Calculated properties

| Crystal | Case | Functional | Remark | Fraction of the band's vibrational character from the assigned motion [%] |
|---|---|---|---|---|
| hydroxylated monoclinic HfO2(001), with 7.6 bridging OH per nm² | band of the skeletal bend at Si bonded to three C and O (mixed with the rock of CH3 bonded to Si; one mode per cell) at the reacting site after the step O-H* + SiMe3(NMe2) → O-SiMe3* + HNMe2, 1.1 nm² cell | r2SCAN+rVV10 | the product may have lower forms; less sure, as it couples to atoms that were held | 48 |
| (110)-oriented silicon with hydrogen surface termination outside the reaction site | band of the wag of AsH2 bonded to Ge (mixed with the bend of GeH bonded to Ge and two Si; rock of AsH2 bonded to Ge; one mode per cell) at the reacting site after the step AsH3(g) → AsH2* + H* (at two bonded surface atoms (bare Ge and bare Ge)), 1.3 nm² surface cell | r2SCAN+rVV10 | the product may have lower forms | 44 |